{"formula": "SnScF7", "sg": "P21, monoclinic", "xc": "r2SCAN shifted to the HSE06 gap", "photon energy hν at the 1 per micron onset of direct absorption [eV]": 7.63, "theoretical optical absorption onset relative to Eg [eV]": 0.20, "photon energy hν at the 10 per micron onset of direct absorption [eV]": 7.86, "direct contribution to the absorption coefficient at 589 nm [per μm]": 0.00, "η_max of an ideal 0.5 μm thick solar cell (direct transitions only) [%]": 0.0}
{"formula": "Cd3NpO6", "sg": "R-3", "xc": "r2SCAN shifted to the HSE06 gap", "photon energy hν at the 1 per micron onset of direct absorption [eV]": 4.16, "theoretical optical absorption onset relative to Eg [eV]": 0.43, "photon energy hν at the 10 per micron onset of direct absorption [eV]": 4.30, "direct contribution to the absorption coefficient at 589 nm [per μm]": 0.00, "η_max of an ideal 0.5 μm thick solar cell (direct transitions only) [%]": 0.1}
{"formula": "VInMnF6", "sg": "C2, monoclinic", "xc": "r2SCAN+U shifted to the HSE06 gap", "photon energy hν at the 1 per micron onset of direct absorption [eV]": 3.15, "theoretical optical absorption onset relative to Eg [eV]": 0.05, "photon energy hν at the 10 per micron onset of direct absorption [eV]": 5.26, "direct contribution to the absorption coefficient at 589 nm [per μm]": 0.00, "η_max of an ideal 0.5 μm thick solar cell (direct transitions only) [%]": 2.5}
{"formula": "C8H6BrIN2O3", "sg": "P-1, triclinic", "xc": "r2SCAN+rVV10 shifted to the HSE06 gap", "photon energy hν at the 1 per micron onset of direct absorption [eV]": 2.91, "theoretical optical absorption onset relative to Eg [eV]": 0.09, "photon energy hν at the 10 per micron onset of direct absorption [eV]": 2.99, "direct contribution to the absorption coefficient at 589 nm [per μm]": 0.00, "η_max of an ideal 0.5 μm thick solar cell (direct transitions only) [%]": 5.7}
{"formula": "ErCoO3", "sg": "Pnma", "xc": "r2SCAN+U shifted to the HSE06 gap", "remark": "4f levels left out", "photon energy hν at the 1 per micron onset of direct absorption [eV]": 3.32, "theoretical optical absorption onset relative to Eg [eV]": 0.11, "photon energy hν at the 10 per micron onset of direct absorption [eV]": 3.52, "direct contribution to the absorption coefficient at 589 nm [per μm]": 0.00, "η_max of an ideal 0.5 μm thick solar cell (direct transitions only) [%]": 2.2}
{"formula": "anglesite (PbSO4)", "sg": "Pnma", "xc": "r2SCAN shifted to the HSE06 gap", "photon energy hν at the 1 per micron onset of direct absorption [eV]": 6.03, "theoretical optical absorption onset relative to Eg [eV]": 0.43, "photon energy hν at the 10 per micron onset of direct absorption [eV]": 6.37, "direct contribution to the absorption coefficient at 589 nm [per μm]": 0.00, "η_max of an ideal 0.5 μm thick solar cell (direct transitions only) [%]": 0.0}
{"formula": "Cu2U3O8(CO3)2(OH)2·4H2O", "sg": "P-1", "xc": "r2SCAN+rVV10 shifted to the HSE06 gap", "photon energy hν at the 1 per micron onset of direct absorption [eV]": 3.95, "theoretical optical absorption onset relative to Eg [eV]": 0.07, "photon energy hν at the 10 per micron onset of direct absorption [eV]": 4.63, "direct contribution to the absorption coefficient at 589 nm [per μm]": 0.00, "η_max of an ideal 0.5 μm thick solar cell (direct transitions only) [%]": 0.0}
{"formula": "Be4MnSe5", "sg": "I-4", "xc": "r2SCAN shifted to the HSE06 gap", "photon energy hν at the 1 per micron onset of direct absorption [eV]": 3.82, "theoretical optical absorption onset relative to Eg [eV]": 0.54, "photon energy hν at the 10 per micron onset of direct absorption [eV]": 4.90, "direct contribution to the absorption coefficient at 589 nm [per μm]": 0.00, "η_max of an ideal 0.5 μm thick solar cell (direct transitions only) [%]": 0.2}
{"formula": "MgMn(CO3)2", "sg": "R-3", "xc": "r2SCAN+U shifted to the HSE06 gap", "photon energy hν at the 1 per micron onset of direct absorption [eV]": 5.87, "theoretical optical absorption onset relative to Eg [eV]": 0.22, "photon energy hν at the 10 per micron onset of direct absorption [eV]": 6.12, "direct contribution to the absorption coefficient at 589 nm [per μm]": 0.00, "η_max of an ideal 0.5 μm thick solar cell (direct transitions only) [%]": 0.0}
{"formula": "Co2NaF5", "sg": "Cmcm, orthorhombic", "xc": "r2SCAN+U shifted to the HSE06 gap", "photon energy hν at the 1 per micron onset of direct absorption [eV]": 5.09, "theoretical optical absorption onset relative to Eg [eV]": 0.04, "photon energy hν at the 10 per micron onset of direct absorption [eV]": 7.05, "direct contribution to the absorption coefficient at 589 nm [per μm]": 0.00, "η_max of an ideal 0.5 μm thick solar cell (direct transitions only) [%]": 0.0}
{"formula": "BiK2RbCl6", "sg": "R3, rhombohedral", "xc": "r2SCAN shifted to the HSE06 gap+SOC", "photon energy hν at the 1 per micron onset of direct absorption [eV]": 4.03, "theoretical optical absorption onset relative to Eg [eV]": 0.01, "photon energy hν at the 10 per micron onset of direct absorption [eV]": 4.03, "direct contribution to the absorption coefficient at 589 nm [per μm]": 0.00, "η_max of an ideal 0.5 μm thick solar cell (direct transitions only) [%]": 0.0}
{"formula": "caesium hexafluoroosmate(V)", "sg": "R-3m, rhombohedral", "xc": "r2SCAN shifted to the HSE06 gap", "photon energy hν at the 1 per micron onset of direct absorption [eV]": 3.84, "theoretical optical absorption onset relative to Eg [eV]": 0.00, "photon energy hν at the 10 per micron onset of direct absorption [eV]": 6.57, "direct contribution to the absorption coefficient at 589 nm [per μm]": 0.00, "η_max of an ideal 0.5 μm thick solar cell (direct transitions only) [%]": 0.1}
{"formula": "CsMoO2F3", "sg": "Imma", "xc": "r2SCAN shifted to the HSE06 gap", "photon energy hν at the 1 per micron onset of direct absorption [eV]": 5.50, "theoretical optical absorption onset relative to Eg [eV]": 0.35, "photon energy hν at the 10 per micron onset of direct absorption [eV]": 5.55, "direct contribution to the absorption coefficient at 589 nm [per μm]": 0.00, "η_max of an ideal 0.5 μm thick solar cell (direct transitions only) [%]": 0.0}
{"formula": "glaucochroite (MnCaSiO4)", "xc": "r2SCAN+U shifted to the HSE06 gap", "photon energy hν at the 1 per micron onset of direct absorption [eV]": 5.26, "theoretical optical absorption onset relative to Eg [eV]": 1.04, "photon energy hν at the 10 per micron onset of direct absorption [eV]": 6.73, "direct contribution to the absorption coefficient at 589 nm [per μm]": 0.00, "η_max of an ideal 0.5 μm thick solar cell (direct transitions only) [%]": 0.0}
{"formula": "BTON", "sg": "P4mm, tetragonal", "xc": "r2SCAN shifted to the HSE06 gap", "photon energy hν at the 1 per micron onset of direct absorption [eV]": 3.74, "theoretical optical absorption onset relative to Eg [eV]": 1.14, "photon energy hν at the 10 per micron onset of direct absorption [eV]": 4.76, "direct contribution to the absorption coefficient at 589 nm [per μm]": 0.00, "η_max of an ideal 0.5 μm thick solar cell (direct transitions only) [%]": 0.7}
{"formula": "Ge2IF3", "sg": "C2221, orthorhombic", "xc": "r2SCAN+rVV10 shifted to the HSE06 gap", "photon energy hν at the 1 per micron onset of direct absorption [eV]": 3.98, "theoretical optical absorption onset relative to Eg [eV]": 0.19, "photon energy hν at the 10 per micron onset of direct absorption [eV]": 4.15, "direct contribution to the absorption coefficient at 589 nm [per μm]": 0.00, "η_max of an ideal 0.5 μm thick solar cell (direct transitions only) [%]": 0.0}